Simulation summary

At the r2SCAN on HSE06 geometries level, a C-for-N substitution paired with a C-for-N substitution (C_N–C_N) in h-boron nitride (P63/mmc, #194) (at the measured lattice, charge -1, spin 1/2, about C2v symmetry, nucleus: B with 1 N at 1.47 Å and 2 C at 1.48 Å, 1.48 Å from the atom with the most spin) (remark: in a test radical the isotropic part was over 25% off the all-electron value) shows an a_iso(¹¹B) of -23.2 MHz and a dipolar hyperfine coupling T of ¹¹B (A∥ = a_iso + 2T) of -3.49 MHz.